{"compound": "Hf4CoAg", "space_group": "P4/mmm, tetragonal", "method": "r²SCAN+rVV10", "electronic DOS in a window of about ±0.4 eV centered on the Fermi energy [states/eV per atom]": 0.610, "spin polarisation near the Fermi level [%]": -3.45, "maximum local spin moment [μB]": 1.380}
{"compound": "WTe3Se8", "space_group": "R-3m, rhombohedral", "method": "HSE06", "electronic DOS in a window of about ±0.4 eV centered on the Fermi energy [states/eV per atom]": 0.297}
{"compound": "HfZr2Nb6Mo3", "space_group": "Cmmm, orthorhombic", "method": "HSE06", "electronic DOS in a window of about ±0.4 eV centered on the Fermi energy [states/eV per atom]": 0.908, "mixing energy relative to HfNb2Mo and ZrNb2Mo in the P4/mmm structure [meV atom⁻¹]": 0.505}
{"compound": "YLu3Zr2P6", "space_group": "Amm2, orthorhombic", "system": "+1.5% (010) biaxial strain", "method": "SOGGA", "electronic DOS in a window of about ±0.4 eV centered on the Fermi energy [states/eV per atom]": 0.276}